crystal	symmetry	functional	remark	heat of formation [eV/atom]
tetragonal AlAuS2	I4/mcm, tetragonal	LDA	doubtful: it includes the strain energy of another functional's geometry	-0.61
trigonal InGaPBi	P3m1, trigonal	r2SCAN+SOC	-	-0.16